First-principles data

Crystal & Case & Theory & Remark & Result \\
\hline
CCHCH(O)CCC* dissociation into CCCCHO* and CHC* on Ru(10$\bar{1}$1) & - & optB88-vdW//rev-vdW-DF2 & the same calculation in rev-vdW-DF2 missed its lab check & activation barrier from the adsorbed reactant 0.70 eV \\
the reaction CH3C(CH2)(CH3)N* → CH3C(CH3)N* + CH2* on Mo(110) & - & r2SCAN+rVV10//rev-vdW-DF2 & the same calculation in rev-vdW-DF2 missed its lab check & activation barrier from the adsorbed reactant 0.55 eV \\
reaction AlH(Me-amd)* → Al(Me-amd)* + H* on Ir(111) & Me-amd: N,N'-dimethylacetamidinate & r2SCAN+rVV10//rev-vdW-DF2 & the same calculation in rev-vdW-DF2 missed its lab check; a bond is so stretched that an adsorbate may be little more than its pieces & activation barrier from the adsorbed reactant 0.22 eV \\
reaction Rh(acac)3* → Rh(CH3C(O)CHC(CH2)O)(acac)2* + H* on Rh(111) precovered with 5.1 O per nm² & 1.57 nm² cell, acac: acetylacetonate & r2SCAN+rVV10//rev-vdW-DF2 & the same calculation in rev-vdW-DF2 missed its lab check on clean surfaces' barriers; the slab's lower magnetic state isn't used & activation barrier from the adsorbed reactant 0.29 eV; energy of the transition state less that on the clean surface, both relative to the gas 0.66 eV \\
reaction cyclo[CH2CHCHCHCHCH]* → C6H6* + H* on Si-terminated C54-TiSi2(111) & - & rev-vdW-DF2 & this method missed its lab check & activation barrier from the adsorbed reactant 0.54 eV \\
the reaction Al(N(CH3)2)2F* → Al(N(CH3)2)F* + N(CH3)2* on Al/Rh-terminated RhAl(110) & - & r2SCAN+rVV10//rev-vdW-DF2 & the same calculation in rev-vdW-DF2 missed its lab check & activation barrier from the adsorbed reactant 0.71 eV; energy of the transition state relative to the gas-phase reactant -2.26 eV \\
Al-terminated Al$_3$Ti(110): AlH$_2$(N(CH$_3$)$_2$)* -> AlH(N(CH$_3$)$_2$)* + H* & - & RPBE//rev-vdW-DF2 & - & activation barrier from the adsorbed reactant 0.40 eV; energy of the transition state relative to the gas-phase reactant -1.01 eV \\
loss of one Cl atom from adsorbed BHCl$_2$ to the Ni(111) surface, leaving BHCl* and Cl* & - & rev-vdW-DF2 & this method missed its lab check & activation barrier from the adsorbed reactant 0.12 eV; energy of the transition state relative to the gas-phase reactant -1.40 eV \\